According to r2SCAN+rVV10, HexSH adsorbed on TiN(111), with a full layer of O in the places of the next N, and H on one O in three (coverage 0.62 per nm², intact) (remark: an idealized termination) has a deformation energy of the surface of 0.05 eV, a deformation energy of the adsorbate of 0.02 eV, an interaction energy of the deformed adsorbate and surface of -1.06 eV and a nonlocal dispersion term of the adsorption energy of -0.54 eV.
At the r2SCAN+rVV10 level, rocksalt-structured GaN with substitutional Y at a cation fraction of 8.33% (stress-free, one quasi-random Ga44Y4N48 cell) (remark: the same calculation in HSE06 missed its lab check) shows a calculated band gap (counting any defect levels) of 1.14 eV.